Computed values

| Formula | Symmetry | Theory | Energy of formation [eV per atom] |
|---|---|---|---|
| BaRhAl2 | R-3m | r²SCAN-L | -0.60 |